DFT results

Within r²SCAN, Ni3B (Cmcm) is found to have a reflectance (450 nm) of 43 %, a reflectance (550 nm) of 57 %, a reflectance (633 nm) of 63 % and a reflectance (650 nm) of 64 %.
Within r²SCAN, AgAlS2 (P3m1) is found to have a bulk over shear modulus of 2.54, a longitudinal sound speed of 5.34 km/s, a transverse sound speed of 2.71 km/s, a mean sound speed of 3.04 km/s, a Debye temperature of 343 K and a minimum lattice thermal conductivity of 0.86 W/(m K).
Within r2SCAN+rVV10, C14H14N2O (P-1) is found to have an electrons per atom (filled shells, C 2p) of 2.7, a band centre from the valence band top (filled shells, C 2p) of -5.36 eV, an electrons per atom (filled shells, H 1s) of 0.7, a band centre from the valence band top (filled shells, H 1s) of -5.65 eV, an electrons per atom (filled shells, O 2p) of 4.6 and a band centre from the valence band top (filled shells, O 2p) of -3.65 eV.
Within r²SCAN, SrNiUSe3 (Cmcm) is found to have a volume of 24.2 Å³/atom.
Sc3TaRh4 (P4/mmm) was studied in r²SCAN, where its reflectance (450 nm) equals 35 %, its reflectance (550 nm) equals 44 %, its reflectance (633 nm) equals 54 % and its reflectance (650 nm) equals 56 %.
Within r2SCAN shifted to the HSE06 gap, K2TaNbO6 (P4mm) is found to have a refractive index at long wavelengths of 2.14, an electronic permittivity of 4.59, a refractive index at 589 nm of 2.22, a birefringence at long wavelengths of 0.051, a birefringence at 589 nm of 0.070 and a Abbe number of 20. When KTa0.5Nb0.5O3 (alloy) is measured, the refractive index is 2.275 (film, at 488 nm).
SrPt2SnGe (P4/nmm) was studied in r²SCAN, where its states at the Fermi level per eV per atom of its element (Sr 4d) equals 0.39, its states at the Fermi level per eV per atom of its element (Pt 5d) equals 0.29, its states at the Fermi level per eV per atom of its element (Sn 5s) equals 0.043, its states at the Fermi level per eV per atom of its element (Sn 5p) equals 0.36, its states at the Fermi level per eV per atom of its element (Ge 4s) equals 0.045 and its states at the Fermi level per eV per atom of its element (Ge 4p) equals 0.47.
Within r²SCAN, Sr7CaTi8O24 (Pm-3m) is found to have a volume of 11.9 Å³/atom.
Within r²SCAN, SrZn2P2 (P-3m1) is found to have an elastic constant (C11) of 146 GPa, an elastic constant (C12) of 33.0 GPa, an elastic constant (C13) of 34.9 GPa, an elastic constant (C33) of 134 GPa, an elastic constant (C44) of 38.7 GPa and an elastic constant (C14) of 8.2 GPa.
Within r²SCAN, BaRu2Ge2B (P4/mmm) is found to have a bulk modulus of 96 GPa.
Sc6Sn2ON (Fm-3m) was studied in r²SCAN, where its field gradient Vzz (N) equals 0.00 ×10²¹ V/m².
Within r2SCAN+U, Mn3TiP6Te2O24 (R3) is found to have an electrons per atom (filled shells, Mn 3d) of 5.1, a band centre from the valence band top (filled shells, Mn 3d) of -1.85 eV, an electrons per atom (filled shells, Ti 3d) of 1.9, a band centre from the valence band top (filled shells, Ti 3d) of -5.12 eV, an electrons per atom (filled shells, P 3p) of 1.0 and a band centre from the valence band top (filled shells, P 3p) of -5.99 eV.
Within r²SCAN, Nb3ZnC2 (P63/mmc) is found to have a mean Bader basin volume (Nb) of 13.1 Å³, a mean Bader basin volume (Zn) of 18.7 Å³ and a mean Bader basin volume (C) of 11.4 Å³.
Ca2NiIrO6 (C2/m) was studied in r2SCAN+U, where its distance to the next valence band of its spin equals 0.15 eV.
Within r²SCAN, V2PtN (P63/mmc) is found to have a quadrupole coupling size (N) of 0.029 MHz and a highest NQR line (N) of 0.022 MHz.
C28H28N4O2S2 (P-1) was studied in r2SCAN+rVV10, where its elastic constant (C11) equals 12.7 GPa, its elastic constant (C12) equals 9.5 GPa, its elastic constant (C13) equals 7.0 GPa, its elastic constant (C22) equals 20.6 GPa, its elastic constant (C23) equals 15.1 GPa and its elastic constant (C33) equals 24.2 GPa.